DFT results

When triclinic CaAsP2 (P-1) is calculated with r²SCAN, the shear modulus is 33 GPa and the Young's modulus is 82 GPa.
We ran r²SCAN on tetragonal Mn6FeZnN2 (P4/mmm) and found that its shear modulus is 86 GPa and its Young's modulus is 213 GPa.
We ran r2SCAN+rVV10 on rhombohedral InSbTe3 (R3m) and found that its shear modulus is 10.9 GPa and its Young's modulus is 29.3 GPa.
We ran r²SCAN on tetragonal Mg4Hg3Sn (P4/mmm) and found that its shear modulus is 13 GPa and its Young's modulus is 37 GPa.
When hexagonal NiPdSi (P-62m) is calculated with r²SCAN, the shear modulus is 71 GPa and the Young's modulus is 191 GPa.
We ran r²SCAN on orthorhombic La3IrSn (Pnma) and found that its shear modulus is 22 GPa and its Young's modulus is 58 GPa.
When Cd3SiO5 (P4/nmm) is calculated with r2SCAN+rVV10, the shear modulus is 45 GPa and the Young's modulus is 123 GPa.
We ran r²SCAN on tetragonal TaPd6In (P4/mmm) and found that its shear modulus is 82 GPa and its Young's modulus is 216 GPa.